Computed values

HSE run on 4H-carborundum, oxygen-chlorine pair (O_i–Cl_C), 4H polytype, charge 0, spin 1/2, on the quasi-cubic site of C, about Cs symmetry, nucleus: C with 4 Si at 1.87 to 1.89 Å, 4.34 Å from the atom with the most spin, mean of 2 alike finished: ¹³C Fermi contact term a = 32.0 MHz, ¹³C anisotropic hyperfine parameter b (A∥ = a + 2b) = 1.07 MHz, net spin within the atom's Voronoi cell = 0.014 electrons, site-projected net spin of s character (PAW sphere) = 0.004 electrons, l = 1 component of the spin population in the atom's PAW sphere = 0.006 electrons